First-principles data

Calculations on the W–Ca complex (W_Hf–Ca_Hf) in m-HfO2 (charge -2, spin 1, about C1 symmetry, nucleus: W with 7 O at 1.97 to 2.21 Å, part of the defect and with the most spin) with HSE06 hybrid DFT (remark: transition-metal guests' couplings missed their lab check; the orbital term is left out, and may be large; the isotropic part lacks core polarization; in a test radical the isotropic part was over 25% off the all-electron value) yield an axial hyperfine parameter b for ¹⁸³W (with A∥ = a + 2b) of 10.4 MHz.